DFT results

At the DFT-r2SCAN level, Ca2Co4GaP3 (P4mm, #99) shows an incompressibility of 100 GPa.